{"formula": "cubic InAgCuLa", "sg": "F-43m", "xc": "r²SCAN", "cell volume per atom [Å³/atom]": 21.8}
{"formula": "CaRhO3", "sg": "P6322", "xc": "r²SCAN", "EFG tensor eigenvalue Vzz for O [×10²¹ V/m²]": -8.72, "ηQ(O)": 0.10, "magnitude of e²qQ/h at the O site [MHz]": 5.40, "highest NQR transition frequency for O [MHz]": 1.62}
{"formula": "orthorhombic Ga4PdSc", "sg": "Cmcm", "xc": "r²SCAN", "magnitude of e²qQ/h at the Pd site [MHz]": 48.1, "highest NQR transition frequency for Pd [MHz]": 13.9}
{"formula": "MgCdS2", "sg": "P-4m2", "xc": "r²SCAN", "ratio of bulk to shear moduli (K/G)": 3.17, "vl [km/s]": 4.95, "sound velocity vT (shear mode) [km/s]": 2.33, "mean sound speed [km/s]": 2.63, "characteristic Debye temperature Θ [K]": 271, "theoretical minimum κL [W m⁻¹ K⁻¹]": 0.64}
{"formula": "Co6O5F7", "sg": "P1", "xc": "r2SCAN+U shifted to the HSE06 gap", "n(0)": 2.40, "high-frequency relative permittivity": 5.77, "refractive index at a wavelength of 589 nm": 3.08, "birefringence in the long-wavelength limit": 0.571, "birefringence value (Δn) at λ = 589 nm": 0.667, "photon energy hν at the 1 per micron onset of direct absorption [eV]": 1.93}
{"formula": "hexagonal V2SiO7", "sg": "P63/m", "xc": "r²SCAN", "cell volume per atom [Å³/atom]": 14.7}
{"formula": "LaRhAl2", "sg": "Cmcm", "xc": "r²SCAN", "plasma frequency [eV]": 3.78, "root mean square (RMS) electron velocity on the Fermi surface [×10⁵ m/s]": 4.75, "ρ0λ product [×10⁻¹⁶ Ω m²]": 17.5, "plasma frequency along the direction where it is lowest [eV]": 3.55, "max. plasma freq. [eV]": 3.90, "electrical resistivity times electron mean free path (ρ·λ) for transport along the best axis [×10⁻¹⁶ Ω m²]": 17.0}
{"formula": "FrK5F6", "sg": "C2/m", "xc": "r²SCAN", "mean Fr Bader volume [Å³]": 37.3, "mean K Bader volume [Å³]": 19.9, "mean F Bader volume [Å³]": 18.4}